Computed values

With r2SCAN+rVV10, we obtain for the reaction Si-C + H2O → Si-OH + H-C of one molecule with one Si-C bond in amorphous SiOCN containing 11 atomic percent hydrogen (modeled as Si40O40N18C10H14) (at one 1.98 Å bond picked for a low transition state and for a low product, with the attacked Si bonded to 2 O, 1 N and 1 C, and the leaving C to 2 H and 2 Si at angles of 97°, 109° and 140° to the bond) (remark: the glass is a bond-switching model) a ΔZPE of the pre-reaction complex (vs. free molecule + bare glass) of 0.11 eV, a transition-state ΔZPE with respect to the free molecule and the bare glass of 0.03 eV and a change in zero-point energy on reaction (from the free molecule and the empty glass) of 0.14 eV.

Calculations on the first intermediate along the pathway for aqueous Ga–Sb cleavage by H3PO4 in GaSb modeled as the Ga(OH)2(H2O)-SbH2 cluster (3 further explicit waters, etchant at 1 mol/L, a path on which the metal first binds the new group; at this point: with the bond whole and a new group other than water on the metal) with B3LYP-D4/C-PCM yield a Ga–Sb_LG distance (LG: leaving group) of 2.609 Å.